Calculations on the (100) tetragonal Cu2 Hf2 Pd1 surface (P4/mbm) (10.2 Å thick film) with DFT (r2SCAN) yield an electron work function of 3.71 eV.